DFT results

Crystal & Space group & Functional & Calculated E$_{g}$ [eV] \\
\hline
Mg$_{14}$ZnFeO$_{16}$ & P4/mmm & HSE06 & 3.58 \\
Rb$_{3}$Ag$_{4}$Br$_{9}$ & R$\bar{3}$m & HSE06 & 0.00 \\